First-principles data

## Ni-Pd-In-Sn compound NiPd5InSn (No. 38)
OFR2 results
remark: doubtful: it includes the strain energy of another functional's geometry
E_f: -0.4 eV atom⁻¹

## delta-AuSn (P63/mmc), Mo substituting for Au, 1 in 16
r²SCAN+SOC results
remark: doubtful: it includes the strain energy of another functional's geometry
ΔE_sub: 1.7 eV

## zinc tin fluoride (ZnSnF6) (No. 148), (10-10) face, 7.6-Å-thick slab
PBEsol results
nearest-neighbor distance averaged over all atoms: 1.933 angstrom
film thickness measured between the outermost atomic centers: 8.330 angstrom
minimum interatomic distance: 1.755 angstrom

## CsCl-type CaPd, neutral N interstitial, Ca-rich limit, 32-atom supercell
SG4 results
remark: doubtful: it includes the strain energy of another functional's geometry
defect formation energy: -0.2 eV

## Rh2ZnGe (Fm-3m), (110) surface, 4.2 Å film
r²SCAN+D3(BJ)-ATM results
DOS within ~0.2 eV of E_F: 0.512 states/eV per atom

## In5GaS8 (I-4), neutral In vacancy (6-fold site), 28-atom cell
v2-sregTM results
DOS within ~0.4 eV of E_F: 0.113 states/eV per atom

## Li3TaO4 (P2/c), Zn substituting for Li (site 3 of 3), 1 in 12
PBEsol results
largest atomic spin magnetic moment: 0.191 μ_B

## NiCu7Zn4 (P-1)
r2SCAN results
a-axis length: 4.474 angstrom
lattice constant b: 5.120 angstrom
cell parameter along the c axis: 6.776 angstrom

## Ti2InN (P63/mmc), Nb substituting for In, 1 in 8
r²SCAN+D3(BJ) results
ΔE_sub: 0.7 eV

## Cr-Rh compound Cr2Rh (No. 227), Cr-site Mn, 1 of 16 replaced
PET-OMat-S (machine-learned potential) results
ΔE_sub: -0.1 eV

## Be4B (P4/nmm), (100) surface, 5.0 Å film
PBEsol results
surface formation energy: 2.3 J/m²

## AgAlSiTe4 (No. 82), neutral Al monovacancy, 35-atom cell, μ_i = μ_i(pure element)
WC results
remark: doubtful: it includes the strain energy of another functional's geometry
defect formation energy: 2.7 eV

## titanium copper oxide (Ti3Cu2O) (No. 213), neutral Ti monovacancy, supercell size: 24 atoms
r2SCAN results
average nearest-neighbor outward relaxation at the defect site: 0.100 angstrom
max. displacement of host atoms: 0.261 angstrom

## scandium ruthenium germanide (Sc4Ru7Ge6) (No. 229), Ge-site As, 1 of 12 replaced
LDA results
remark: doubtful: it includes the strain energy of another functional's geometry
ΔE_sub: -0.5 eV

## Ti-In-Ga compound Ti5InGa2 (No. 140), neutral antisite Ti on the Ga sublattice, 32-atom cell, μ_i = μ_i(pure element)
MACE-MPA-0 (machine-learned potential) results
defect formation energy: 1.5 eV

## In2AlPSb2 (No. 119), Al-site Si, 1 of 5 replaced
LDA results
computed E_LUMO − E_HOMO: 0.000 eV

## thallium indium zirconium telluride (TlIn3ZrTe4) (No. 2)
r2SCAN results
ΔH_mix relative to Tl4ZrTe4 (C2/m) and In4ZrTe4 (C2/m): -3.411 meV per atom

## 2H-WTe2 (No. 194), Te-site As, 1 of 16 replaced
PET-OMAD-S (machine-learned potential) results
remark: doubtful: it includes the strain energy of another functional's geometry
ΔE_sub: 0.4 eV

## Sc-Ni-Al compound Sc2NiAl8 (No. 123), neutral antisite Ni on the Al sublattice (site 3 of 3), supercell size: 44 atoms
HSE06 results
DOS within ~0.4 eV of E_F: 0.254 states/eV per atom

## MgHfSn2 (R-3m)
r2SCAN results
E_f: -0.2 eV atom⁻¹

## BaMgAg (I4/mmm)
PBEsol results
frequency of the lowest Γ-point optical mode (negative values denote imaginary frequencies): 55.12 1/cm

## TiV7O16 (P1)
r2SCAN results
remark: doubtful
largest atomic spin magnetic moment: 0.898 μ_B

## Mo5Ir4Rh (P4/mmm), (110) surface, 5.8 Å film
r2SCAN results
E_vac − E_F: 4.6 eV

## Sr-Ni-Ga compound SrNi2Ga2 (No. 70)
PET-OMat-S (machine-learned potential) results
G_H: 10.80 GPa
E_VRH: 30.70 GPa
VRH Poisson's ratio: 0.421
longitudinal acoustic velocity (polycrystalline average): 3.631 km s⁻¹
polycrystalline shear wave velocity: 1.338 km s⁻¹
Debye temperature (elastic): 169.6 K

## SnSi6C2Ge5 (No. 1), Ge-site Sb (site 1 of 5), 1 of 10 replaced
r2SCAN results
DOS within ~0.4 eV of E_F: 0.126 states/eV per atom

## barium magnesium silver silicide (BaMg2AgSi) (No. 107), (100) face, 4.5-Å-thick slab
HSEsol results
remark: doubtful: it includes the strain energy of another functional's geometry
surface formation energy: 0.8 J/m²

## Fe2CoSnN (P4/mmm)
PBEsol+DMFT results
highest long-lived on-site d-electron moment in the paramagnetic (PM) phase: 1.360 μ_B
largest instantaneous d-shell moment m_inst: 2.116 μ_B

## Ti-Pt-Co-Cu compound TiPtCoCu (No. 11)
SCAN+rVV10 results
remark: doubtful: it includes the strain energy of another functional's geometry
E_f: -0.5 eV atom⁻¹

## CaGa4O7 (C2/c)
GW (G0W0@r²SCAN) results
computed largest energy gap near the Fermi level: 4.986 eV
computed E_LUMO − E_HOMO: 4.986 eV

## Pt-In compound Pt5In (No. 12)
r²SCAN+SOC results
remark: doubtful: it includes the strain energy of another functional's geometry
E_f: -0.2 eV atom⁻¹

## Y6GeTe3Se2 (No. 12)
r2SCAN results
DOS within ~0.4 eV of E_F: 0.395 states/eV per atom

## V-Cr-Pd compound VCrPd6 (No. 123), Pd-site Ni (next to 4 Cr and 8 Pd), 1 of 24 replaced
SOGGA results
DOS within ~0.4 eV of E_F: 1.049 states/eV per atom
electron spin polarization in an energy window around E_F: 58.34 %
net μ_spin per cell: 14.17 μ_B
largest atomic spin magnetic moment: 2.991 μ_B